Computed values

crystal  system  method  closest Li···C contact distance among C atoms adjacent to Li or to its site before relaxation [angstrom]  longitudinal spring constant between lithium and its nearest carbon atom among the neighbors of its relaxed and initial positions [eV/Å²]  length of each of the 2nd through 3rd shortest Li–C contacts, counting neighbors of Li and of its unrelaxed position [angstrom]  Li–C bond-stretching force constant k (2nd–3rd closest C among the neighbours of Li and of its original site) [eV/Å²]  distance r(Li–Si) to the 2 nearest Si atoms adjacent to Li or to its site before relaxation [angstrom]  longitudinal force constant between Li and each of the 2 nearest Si atoms neighboring it or its starting site [eV/Å²]
4H-SiC  Li_C center, polytype 4H, site C(k), defect charge -1, Li off-site after relaxation, similar to interstitial + adjacent vacancy  r²SCAN  2.02  2.6  2.03  2.3  2.18  6.3